Calculated properties

1. triclinic Na₈Li₁₅F₂₃ (P1̄): r2SCAN+rVV10 net magnetization 0.00 μB per atom
2. tetragonal Rb₅LiO₂S (P4/mmm): r2SCAN+rVV10 net magnetization 0.00 μB per atom
3. monoclinic Rb₃NiO₃ (C2/m): r²SCAN net magnetization 0.00 μB per atom
4. cubic Cs₂BiInI₆ (Fm3̄m): r²SCAN net magnetization 0.00 μB per atom